{"formula": "Ir8Co", "sg": "I4/mmm", "xc": "PBEsol", "elastic constant C33 [GPa]": 619.3, "elastic constant C44 [GPa]": 268.4, "Poisson's ratio (Hill average)": 0.245, "longitudinal speed of sound in a polycrystal [km/s]": 5.622, "transverse speed of sound in a polycrystal [km/s]": 3.266, "elastic Debye temperature [K]": 451.3}
{"formula": "Rb₂LiAuH₆", "sg": "No. 139", "xc": "PBEsol", "elastic constant C33 [GPa]": 25.11, "elastic constant C44 [GPa]": 13.48, "Poisson's ratio (Hill average)": 0.201, "longitudinal speed of sound in a polycrystal [km/s]": 2.766, "transverse speed of sound in a polycrystal [km/s]": 1.692, "elastic Debye temperature [K]": 224.2}